Simulation summary

The reaction O-H* + MoCl5 → O-MoCl4* + HCl on monoclinic HfO$_2$(001) (aminated, bridging NH$_2$: 3.8 nm⁻², bridging OH: 3.8 nm⁻²) (cell footprint 1.06 nm²) was studied in rev-vdW-DF2//r2SCAN+rVV10 (remark: r2SCAN+rVV10 missed its lab check on barriers; the adsorbed molecule has a nearly broken bond; the slab has a lower form), where its E$_{TS}$ − E$_{IS}$, with the adsorbed state as initial state (IS) equals 0.56 eV.
Within r2SCAN+rVV10, the reaction SiC3H9* + Cl* → SiC2H6Cl* + CH3* at a full inhibitor layer of chlorotrimethylsilane (bound by SiMe3Cl → SiC3H9* + Cl*; 2.2 per nm²) on clean TiN (100) facet (cell footprint 1.78 nm²) (remark: this method missed its lab check on layers' densities and losses) is found to have an activation energy barrier of 1.07 eV.
Within RPBE//r2SCAN+rVV10, the reaction MoO2Cl2 → MoOCl2* + O* on Co(0001) at full monolayer H* coverage on fcc sites (cell footprint 0.84 nm²) (remark: r2SCAN+rVV10 missed its lab check on barriers; from a constrained structure, not a true saddle) is found to have an E$_{TS}$ − E$_{IS}$, with the adsorbed state as initial state (IS) of 3.27 eV and a transition-state energy referenced to the reactants at infinite separation of 3.53 eV.
The reaction Ru(tmm)(CO)3 → Ru(tmm)(CO)2* + CO* (Ru(tmm)(CO)3 = tricarbonyl(trimethylenemethane)ruthenium) on W(110) surface covered by half a monolayer of oxygen on triply coordinated sites in a (2×1) pattern (cell footprint 1.13 nm²) was studied in optB88-vdW//r2SCAN+rVV10 (remark: r2SCAN+rVV10 missed its lab check on barriers; a bond of the adsorbed molecule is much longer than in the gas; a lower path may exist; a lower, reacted state exists; the saddle may be that of another motion), where its E$_{TS}$ − E$_{IS}$, with the adsorbed state as initial state (IS) equals 0.15 eV.